When ScRh2Si2 [I4/mmm] is calculated with r²SCAN, the density of states within about 0.4 eV of the Fermi level is 0.407 states/eV per atom.

When a neutral In monovacancy ($\mathrm{V_{In}}$) in Ti$_3$InN$_2$ [P6$_3$/mmc] (48-atom cell) is calculated with r²SCAN, the density of states within about 0.4 eV of the Fermi level is 0.549 states/eV per atom.

We ran GGA-PBEsol on Ga replacing Ge ($\mathrm{Ga_{Ge}}$) (next to 3 Ir and 6 Mg) in MgIrGe [P$\bar{6}$2m] (1 in 9) and found that its density of states within about 0.4 eV of the Fermi level is 0.332 states/eV per atom.

We ran r²SCAN on Ca replacing Mg ($\mathrm{Ca_{Mg}}$) in Mg$_2$Pt$_3$Si [R$\bar{3}$m] (1 in 8) and found that its density of states within about 0.4 eV of the Fermi level is 0.263 states/eV per atom.

We ran r²SCAN on Mn replacing Co ($\mathrm{Mn_{Co}}$) (5-fold site) in La$_2$RhCo$_3$As$_4$ [C222] (1 in 9) and found that its density of states within about 0.4 eV of the Fermi level is 0.558 states/eV per atom, its spin polarisation near the Fermi level is -4.26 %, its net spin moment of the cell is 7.208 μB and its largest spin moment on one atom is 3.603 μB.

We ran SOGGA on D022 TiAl$_3$ and found that its density of states within about 0.4 eV of the Fermi level is 0.448 states/eV per atom.

We ran GGA-PBEsol on a neutral Ti antisite on the Sb site ($\mathrm{Ti_{Sb}}$) (next to 6 Ti) in ZrTi$_3$Sb$_2$P$_2$ [P3m1] (32-atom cell) and found that its density of states within about 0.4 eV of the Fermi level is 0.587 states/eV per atom.

We ran HSE on In$_4$N$_3$As [Cm] and found that its density of states within about 0.4 eV of the Fermi level is 0.061 states/eV per atom.

When Hf substituting for Zr in ZrCuGa [F-43m] (1 in 8) is calculated with r²SCAN-L, the density of states within about 0.4 eV of the Fermi level is 0.228 states/eV per atom.

We ran r²SCAN+SOC on a neutral Pt vacancy in Ti3Pt2Ga [P4/mmm] (24-atom cell) and found that its density of states within about 0.4 eV of the Fermi level is 0.947 states/eV per atom.

When Ti$_7$Al [Fm$\bar{3}$m] is calculated with rev-vdW-DF2, the density of states within about 0.4 eV of the Fermi level is 1.528 states/eV per atom.

We ran r²SCAN+SOC on a neutral Hf monovacancy ($\mathrm{V_{Hf}}$) in HfZrAsP [P$\bar{3}$m1] (32-atom cell) and found that its density of states within about 0.4 eV of the Fermi level is 0.345 states/eV per atom.

We ran rMS-RPBEl on Ge replacing As ($\mathrm{Ge_{As}}$) (site 2 of 4) in Mn$_4$As$_6$S$_3$ [R3m] (1 in 12) and found that its density of states within about 0.4 eV of the Fermi level is 0.426 states/eV per atom.

We ran HSE12 on Hf2Nb16C15 [C2/m] (middle pair) and found that its density of states within about 0.4 eV of the Fermi level is 0.239 states/eV per atom.

When Ti$_2$N [P$\bar{3}$m1] is calculated with GGA-PBEsol, the density of states within about 0.4 eV of the Fermi level is 0.817 states/eV per atom.

When a neutral Nb monovacancy ($\mathrm{V_{Nb}}$) in Nb$_2$PtGa$_3$ [P6$_3$/mmc] (36-atom cell) is calculated with AM05, the density of states within about 0.4 eV of the Fermi level is 0.448 states/eV per atom.

We ran GGA-PBEsol on a neutral Ga monovacancy ($\mathrm{V_{Ga}}$) (site 1 of 3) in La$_2$IrAu$_3$Ga$_4$ [P$\bar{4}$m2] (30-atom cell) and found that its density of states within about 0.4 eV of the Fermi level is 0.606 states/eV per atom.

We ran HSE on Cu substituting for Co (14-fold site) in Co6Al5Ge [Cmmm] (8.33% Cu) and found that its density of states within about 0.4 eV of the Fermi level is 0.254 states/eV per atom, its spin polarisation near the Fermi level is -0.93 %, its net spin moment of the cell is 8.495 μB and its largest spin moment on one atom is 1.105 μB.

When Si replacing vanadium ($\mathrm{Si_{V}}$) (12-fold site) in V$_5$Se$_4$ [I4/m] (20% Si) is calculated with HSE, the density of states within about 0.4 eV of the Fermi level is 0.391 states/eV per atom.

When Y$_3$Zn$_2$Al$_3$ [Cmcm] is calculated with OFR2, the density of states within about 0.4 eV of the Fermi level is 0.674 states/eV per atom.

We ran vdW-DF2 on a neutral Zr antisite on the Sc site ($\mathrm{Zr_{Sc}}$) in Sc$_2$Hf$_2$Zr [R$\bar{3}$m] (35-atom cell) and found that its density of states within about 0.4 eV of the Fermi level is 1.530 states/eV per atom.

When Ga replacing Pt ($\mathrm{Ga_{Pt}}$) (next to 4 Au and 8 Pt) in Pt$_6$AuIn [P4/mmm] (1 in 24) is calculated with WC, the density of states within about 0.4 eV of the Fermi level is 0.847 states/eV per atom.

We ran r²SCAN on CaTa$_3$O$_8$ [Cm] and found that its density of states within about 0.4 eV of the Fermi level is 0.242 states/eV per atom.

We ran HSE on La$_5$YSb$_6$ [C2/m] and found that its density of states within about 0.4 eV of the Fermi level is 0.094 states/eV per atom.

When a neutral Si antisite on the Mg site ($\mathrm{Si_{Mg}}$) in Mg$_2$LaSi$_2$ [P4/mmm] (40-atom cell) is calculated with MS1, the density of states within about 0.4 eV of the Fermi level is 0.340 states/eV per atom.

We ran GGA-PBEsol on Mn$_2$Pd$_3$Au$_6$ [C2/m] and found that its density of states within about 0.4 eV of the Fermi level is 0.392 states/eV per atom, its spin polarisation near the Fermi level is -24.08 % and its largest spin moment on one atom is 4.007 μB.

When Mg$_6$AlO$_8$ [Fm$\bar{3}$m] is calculated with rev-vdW-DF2, the density of states within about 0.4 eV of the Fermi level is 0.579 states/eV per atom.

We ran rMS-RPBEl on Zr$_6$FeSi$_2$ [P31m] and found that its density of states within about 0.4 eV of the Fermi level is 1.038 states/eV per atom.

When a neutral Ge monovacancy ($\mathrm{V_{Ge}}$) in Pt$_2$Ge [I4/mmm] (24-atom cell) is calculated with r²SCAN, the density of states within about 0.4 eV of the Fermi level is 0.341 states/eV per atom.

When Ru$_5$Pt [P$\bar{6}$2m] is calculated with optPBE-vdW, the density of states within about 0.4 eV of the Fermi level is 0.959 states/eV per atom.

We ran r²SCAN+SOC on Sc$_3$AsTe$_2$ [C2/c] and found that its density of states within about 0.4 eV of the Fermi level is 0.542 states/eV per atom.

We ran r²SCAN on a neutral Ga antisite on the Hf site ($\mathrm{Ga_{Hf}}$) in HfMn$_4$Ga [F$\bar{4}$3m] (24-atom cell) (remark: doubtful: the cell may not be fully relaxed) and found that its density of states within about 0.4 eV of the Fermi level is 1.126 states/eV per atom, its spin polarisation near the Fermi level is 16.44 %, its net spin moment of the cell is 22.81 μB and its largest spin moment on one atom is 1.913 μB.